[r²SCAN] Ru (P63/mmc), cleavage through a sheet of Ni on Ru sites in the (0001) plane, 3.95 Ni per nm² or 1 per 4 primitive cells of the plane, neutral cell, cut between atomic planes 2.13 Å apart: unrelaxed separation energy at an opening displacement of 0.25 Å = 0.460 J m⁻², unrelaxed separation energy at an opening displacement of 0.45 Å = 1.154 J m⁻², unrelaxed separation energy at an opening displacement of 0.52 Å = 1.415 J m⁻², unrelaxed separation energy at an opening displacement of 0.65 Å = 1.896 J m⁻², unrelaxed separation energy at an opening displacement of 0.9 Å = 2.758 J m⁻², unrelaxed separation energy at an opening displacement of 1.4 Å = 4.049 J m⁻²
[r²SCAN] AlN (F-43m), cleavage on the (100) plane, cut between atomic planes 1.09 Å apart, with N outermost on one side and Al on the other: unrelaxed separation energy at an opening displacement of 1.05 Å = 7.189 J m⁻², unrelaxed separation energy at an opening displacement of 1.4 Å = 9.183 J m⁻², unrelaxed separation energy at an opening displacement of 1.9 Å = 10.412 J m⁻², unrelaxed separation energy at an opening displacement of 2.6 Å = 11.170 J m⁻², unrelaxed separation energy at an opening displacement of 3.6 Å = 11.582 J m⁻²
[r²SCAN] GaN (P63mc, no. 186), brittle cleavage along a (10-10) sheet of In solutes occupying Ga lattice sites, wurtzite, 1.51 In atoms/nm² (1 per 4 primitive surface cells), charge-neutral supercell, cleaved across an interlayer spacing of 1.84 Å, both faces terminated by Ga and N: rigid separation energy in the large-separation limit = 4.655 J m⁻²